crystal & space group & system & functional & remark & net spin moment [μB per atom] & measured \\
\hline
HfVS$_4$ & No. 10 & - & PBE & - & 0.2 & - \\
Na$_2$CuO$_2$ & No. 71 & (010) surface plane, film thickness 4.5 Å & RPBE & - & 0.0 & - \\
B20 MnSi & P213 & (001) surface, 9.0 Å film & PBEsol & - & 0.8 & - \\
CrTe & Fm-3m & (001) surface, 14.3 Å film & BLYP & - & 2.0 & - \\
SrMn2As2 & P-3m1 & (11-20) surface, 7.9 Å film & PBE & not the ground state & 1.2 & - \\
NiCr2Te4 & C2/m & (001) surface, 17.9 Å film & WC & - & 0.9 & - \\
tetrataenite (FeNi) & - & (110) surface plane, film thickness 8.7 Å & AM05 & - & 1.7 & - \\
bcc cobalt metal & - & - & LDA & - & 1.8 & saturation moment per atom 1.41 μB (bcc) \\
LiVF4 & I41/a & (110) surface, 5.1 Å film & PBEsol & - & 0.3 & - \\
Li$_2$MnFeV$_2$O$_8$ & No. 12 & - & HSEsol & - & 0.6 & - \\
MnSnGe & No. 129 & (100) surface plane, film thickness 8.6 Å & PBE & not the ground state & 0.8 & - \\
Ti$_2$VSnS$_4$Se$_4$ & - & two-dimensional structure & PBEsol & - & 0.1 & - \\
PdNi & R-3m & - & r2SCAN & - & 0.6 & - \\
FeMoSi$_2$ & No. 4 & (001) surface plane, film thickness 9.4 Å & PBE & - & 0.4 & - \\
molysite (iron trichloride) & - & two-dimensional structure, 1L nanosheet & rev-vdW-DF2 & not the ground state & 1.3 & - \\
VSnS2Se2 & Pm & sheet, 2 layers & PBE+D3(BJ) & - & 0.1 & - \\